Simulation summary

compound & space group & system & method & remark & result \\
\hline
Ni5Al3 & Cmmm & (101) top surface, current in that plane and perpendicular to [010], single crystal with fully diffuse surfaces, with the a axis shorter than b & r²SCAN + a Boltzmann size-effect model & not checked against measurements; its bulk resistivity comes from a calculation that missed its lab check & square-wire resistivity at 295 K (5 nm wide) 28.3 μΩ cm; square-wire resistivity at 295 K (10 nm wide) 19.8 μΩ cm; square-wire resistivity at 295 K (20 nm wide) 15.2 μΩ cm \\
Cu$_2$As & No. 129 & orientation-averaged, single crystal, diffuse surface scattering (p = 0) & r²SCAN + a Boltzmann size-effect model & not checked against measurements; its bulk resistivity comes from a calculation that missed its lab check & square-wire resistivity at 295 K (5 nm wide) 34.7 μΩ cm; square-wire resistivity at 295 K (10 nm wide) 24.0 μΩ cm; square-wire resistivity at 295 K (20 nm wide) 18.7 μΩ cm; square-wire resistivity at 295 K (50 nm wide) 15.7 μΩ cm \\
beta1-NiZn & No. 123 & single-crystalline, (111) top surface, I ∥ [1$\bar{1}$0], specularity parameter p = 0 at all surfaces & r²SCAN + a Boltzmann size-effect model & not checked against measurements; its bulk resistivity comes from a calculation that missed its lab check & square-wire resistivity at 295 K (5 nm wide) 37.3 μΩ cm; square-wire resistivity at 295 K (10 nm wide) 20.9 μΩ cm; square-wire resistivity at 295 K (20 nm wide) 12.6 μΩ cm \\
CaNi$_2$Ge$_2$ & No. 139 & (101) single crystal, in-plane transport perpendicular to [010], fully diffuse surface scattering (p = 0) & r²SCAN + a Boltzmann size-effect model & not checked against measurements; its bulk resistivity comes from a calculation that missed its lab check & square-wire resistivity at 295 K (5 nm wide) 37.2 μΩ cm; square-wire resistivity at 295 K (10 nm wide) 26.4 μΩ cm; square-wire resistivity at 295 K (20 nm wide) 21.2 μΩ cm \\
Rh2Si & Pnma & (111) top surface, current in that plane and perpendicular to [1-10], single crystal with fully diffuse surfaces & r²SCAN + a Boltzmann size-effect model & not checked against measurements; its bulk resistivity comes from a calculation that missed its lab check & square-wire resistivity at 295 K (5 nm wide) 67.4 μΩ cm; square-wire resistivity at 295 K (10 nm wide) 56.0 μΩ cm; square-wire resistivity at 295 K (20 nm wide) 50.5 μΩ cm \\
fcc Cu & - & orientation-averaged, single crystal, diffuse surface scattering (p = 0) & RPBE + a Boltzmann size-effect model & not checked against measurements & square-wire resistivity at 295 K (5 nm wide) 15.4 μΩ cm; square-wire resistivity at 295 K (10 nm wide) 8.68 μΩ cm; square-wire resistivity at 295 K (20 nm wide) 5.25 μΩ cm; square-wire resistivity at 295 K (50 nm wide) 3.16 μΩ cm \\
Al2NiSc & Cmcm & (110) top surface, current along [1-10], single crystal with fully diffuse surfaces & r²SCAN + a Boltzmann size-effect model & not checked against measurements; its bulk resistivity comes from a calculation that missed its lab check & square-wire resistivity at 295 K (5 nm wide) 46.3 μΩ cm; square-wire resistivity at 295 K (10 nm wide) 32.9 μΩ cm; square-wire resistivity at 295 K (20 nm wide) 26.0 μΩ cm \\
LiIr & P-6m2 & averaged over orientations, single crystal with fully diffuse surfaces & RPBE + a Boltzmann size-effect model & not checked against measurements; its bulk resistivity comes from a calculation that missed its lab check & square-wire resistivity at 295 K (5 nm wide) 1460 μΩ cm; square-wire resistivity at 295 K (10 nm wide) 908 μΩ cm; square-wire resistivity at 295 K (20 nm wide) 639 μΩ cm; square-wire resistivity at 295 K (50 nm wide) 490 μΩ cm \\